Simulation summary

Task: estimate the r2SCAN result for a Ga atom (neighbours O at 1.83, 1.88, 1.91, 1.92 and 2.09 Å; nearest metal Ga at 2.80 Å; 4.61 Å from the defect) at an O vacancy (charge +1; the missing O was bonded to 3 Ga; nearest metals Ga at 1.9 Å, Ga at 2.3 Å, Ga at 2.5 Å, Ga at 2.7 Å and Ga at 2.9 Å) in non-crystalline Ga2O3 (remark: not checked against measurements; a learned potential made the glass; the structure isn't a minimum in HSE06; this method's Ga and In couplings were 30 to 70% too small in two measured radicals; the isotropic part lacks core polarization; this form is never the stable one in HSE06).
Answer: ⁶⁹Ga Fermi-contact hyperfine constant 125 MHz, smallest-magnitude principal value of the ⁶⁹Ga hyperfine tensor 121 MHz, principal ⁶⁹Ga hyperfine coupling constant of intermediate magnitude 121 MHz and ⁶⁹Ga hyperfine tensor eigenvalue of greatest magnitude 134 MHz

Task: estimate the r2SCAN result for a Ga atom (neighbours O at 1.83, 1.84 and 1.92 Å; H at 1.55 Å; nearest metal Ga at 3.03 Å; 1.55 Å from the defect) at an O vacancy holding one H (charge 0; as H on metal; the missing O was bonded to 3 Ga; nearest metals Ga at 1.9 Å, Ga at 1.9 Å, Ga at 2.0 Å, Ga at 3.6 Å and Zn at 3.7 Å) in amorphous Ga-Zn mixed oxide with a molar Ga-to-Zn ratio of 5:1 (remark: not checked against measurements; a learned potential made the glass; this method's Ga and In couplings were 30 to 70% too small in two measured radicals; the isotropic part lacks core polarization; this form is never the stable one in HSE06).
Answer: ⁶⁹Ga Fermi-contact hyperfine constant 202 MHz, smallest-magnitude principal value of the ⁶⁹Ga hyperfine tensor 189 MHz, principal ⁶⁹Ga hyperfine coupling constant of intermediate magnitude 191 MHz and ⁶⁹Ga hyperfine tensor eigenvalue of greatest magnitude 225 MHz

Task: estimate the HSE06 on r2SCAN geometries result for a Ga atom (neighbours O at 1.80, 1.81 and 1.88 Å; nearest metal In at 2.93 Å; 1.71 Å from the defect) with the most spin in its sphere at an O vacancy (charge +1; the missing O was bonded to 2 In and 1 Ga; nearest metals Ga at 1.7 Å, In at 1.9 Å, In at 2.4 Å, Zn at 3.2 Å and Zn at 3.3 Å) in amorphous InGaZnO4 cooled from the melt at 3 K/ps (remark: not checked against measurements; a learned potential made the glass; this method's Ga and In couplings were 30 to 70% too small in two measured radicals; the isotropic part lacks core polarization; this form is never the stable one in HSE06).
Answer: ⁶⁹Ga Fermi-contact hyperfine constant 1133 MHz, smallest-magnitude principal value of the ⁶⁹Ga hyperfine tensor 1062 MHz, principal ⁶⁹Ga hyperfine coupling constant of intermediate magnitude 1066 MHz and ⁶⁹Ga hyperfine tensor eigenvalue of greatest magnitude 1270 MHz

Q: What does HSE06 on r2SCAN geometries give for a Ga atom (neighbours O at 1.82, 1.83, 1.92 and 1.92 Å; nearest metal Zn at 2.84 Å; 7.72 Å from the defect) at an O vacancy holding one H (charge 0; as H on metal; the missing O was bonded to 2 Ga and 2 Zn; nearest metals Zn at 1.9 Å, Zn at 2.0 Å, Ga at 2.4 Å, Ga at 2.4 Å and Zn at 3.1 Å) in amorphous Ga-Zn oxide (Ga:Zn = 1:1) (remark: not checked against measurements; a learned potential made the glass; this method's Ga and In couplings were 30 to 70% too small in two measured radicals; the isotropic part lacks core polarization; this form is never the stable one in HSE06)?
A: The ⁶⁹Ga Fermi-contact hyperfine constant is 46.8 MHz, the smallest-magnitude principal value of the ⁶⁹Ga hyperfine tensor is 45.4 MHz, the principal ⁶⁹Ga hyperfine coupling constant of intermediate magnitude is 45.6 MHz and the ⁶⁹Ga hyperfine tensor eigenvalue of greatest magnitude is 49.3 MHz.

Q: What does r2SCAN give for a Ga atom (neighbours O at 1.83, 1.83, 1.88 and 1.98 Å; nearest metal Ga at 2.81 Å; 2.06 Å from the defect) at an O vacancy (charge +1; the missing O was bonded to 1 In and 2 Ga; nearest metals Ga at 2.1 Å, In at 2.1 Å, Ga at 2.6 Å, Ga at 2.9 Å and Ga at 3.4 Å) in amorphous In-Ga mixed oxide with a molar In-to-Ga ratio of 1:5 (remark: not checked against measurements; a learned potential made the glass; it may ionize in a larger cell; this method's Ga and In couplings were 30 to 70% too small in two measured radicals; the isotropic part lacks core polarization; this form is never the stable one in HSE06)?
A: The ⁶⁹Ga Fermi-contact hyperfine constant is 405 MHz, the smallest-magnitude principal value of the ⁶⁹Ga hyperfine tensor is 393 MHz, the principal ⁶⁹Ga hyperfine coupling constant of intermediate magnitude is 395 MHz and the ⁶⁹Ga hyperfine tensor eigenvalue of greatest magnitude is 426 MHz.

Q: What does HSE06 on r2SCAN geometries give for a Ga atom (neighbours O at 1.80, 1.82, 1.88 and 2.00 Å; nearest metal Ga at 2.68 Å; 2.4 Å from the defect) at an O vacancy (charge +1; the missing O was bonded to 3 Ga; nearest metals Ga at 1.7 Å, Ga at 2.4 Å, Zn at 3.3 Å, Zn at 3.4 Å and Ga at 3.5 Å) in amorphous Ga-Zn mixed oxide with a molar Ga-to-Zn ratio of 2:1 (remark: not checked against measurements; a learned potential made the glass; this method's Ga and In couplings were 30 to 70% too small in two measured radicals; the isotropic part lacks core polarization; this form is never the stable one in HSE06)?
A: The ⁶⁹Ga Fermi-contact hyperfine constant is 54.4 MHz, the smallest-magnitude principal value of the ⁶⁹Ga hyperfine tensor is 41.8 MHz, the principal ⁶⁹Ga hyperfine coupling constant of intermediate magnitude is 44.6 MHz and the ⁶⁹Ga hyperfine tensor eigenvalue of greatest magnitude is 76.8 MHz.